Calculated properties

Ti2Mn2Co2GeSi (space group P-4m2) | r²SCAN | linear pressure coefficient of Eg: 5.1 meV/GPa | calculated band gap volume deformation potential: -1.17 eV | calculated change in the smallest direct energy gap per unit volumetric strain: -1.17 eV | B: 230 GPa
magnesium chromate (MgCrO4) (space group C2/m) | r²SCAN | linear pressure coefficient of Eg: -2.2 meV/GPa | calculated band gap volume deformation potential: 0.21 eV | calculated change in the smallest direct energy gap per unit volumetric strain: 0.21 eV | B: 95.9 GPa